Crystal, Symmetry, Theory, Result
Rb2Hg2TeO6, C2/m, r2SCAN meta-GGA, CBM effective mass 0.39 m_e
KLi2CeSb2 (potassium lithium cerium antimonide), "P-3m1, trigonal", HSE06 hybrid DFT, computed direct gap E_g^dir 1.29 eV
Sc2Pt2In intermetallic, "Immm, orthorhombic", r2SCAN meta-GGA, V_zz(Sc) -1.05 ×10²¹ V/m²; EFG asymmetry parameter η at the Sc site 0.52; magnitude of the Sc quadrupole coupling constant 5.59 MHz; Sc NQR frequency ν_NQR (highest line) 1.16 MHz; V_zz(In) 22.7 ×10²¹ V/m²; EFG asymmetry parameter η at the In site 0.45
AcPaNi2Si2 (actinium protactinium nickel silicide), "P-3m1, trigonal", r2SCAN meta-GGA, interband ε_2 at 3 eV 12; interband ε_2 at 5 eV 8.5
CsK3Zn4Cl12 (cesium potassium zinc chloride), "R32, rhombohedral", r²SCAN+rVV10, E_f -1.70 eV/atom
Cm4Po3S4, "C2/m, monoclinic", r²SCAN+rVV10, size of the spin moment μ_S per curium atom with spin-orbit interaction included 6.50 Bohr magnetons
Na2Ga2SeS2, "C2/m, monoclinic", r2SCAN meta-GGA, distance between the nearest gallium and sulfur atoms 2.33 Å; distance between the nearest gallium and selenium atoms 2.47 Å; distance between the nearest sodium and sulfur atoms 2.86 Å; distance between the nearest sodium and selenium atoms 2.94 Å
K2VBr2Cl4, "I4/m, tetragonal", r²SCAN+U+rVV10, opposite-spin valence band edge below the VBM 0.20 eV; absolute difference between majority- and minority-spin CBM energies 0.84 eV